Calculations on the hexagonal FrSnAs (10-10) surface (space group P6_3mc, hexagonal) (film thickness 3.7 Å) with r2SCAN yield a surface energy of 0.4 J/m2.
Calculations on the trigonal Nb4W3Mo2 (10-10) surface (space group P-3m1, trigonal) (film thickness 15.6 Å) with HSE06 (remark: doubtful: it includes the strain energy of another functional's geometry) yield a surface energy of 3.4 J/m2.